DFT results

With HSE06 hybrid DFT, we obtain for TlRbGeCl5Br (space group Imm2) a mean distance from Tl to its 12 nearest neighbours of 3.605 Å.